r²SCAN on r²SCAN+rVV10 geometries run on AlN(0001) with 3/4 ML of F (1 ML = one per top-layer Al atom), F atom (bonded to W, and to Al of the surface; one of 2 alike) of intact adsorbed WF6, areal coverage of 1.00 per square nanometer (remark: the slab has an unscreened polarization field; a bond of the surface opens) finished: ground-state Bader charge of F = -0.78 e, final-state Bader charge of F, including the core-hole charge = -0.04 e, core-hole-induced increase in the adsorbate's Bader electron count (overestimates CT) = 0.13, highest minus lowest initial-state F 1s core-level shift (CLS) among like atoms = 0.09 eV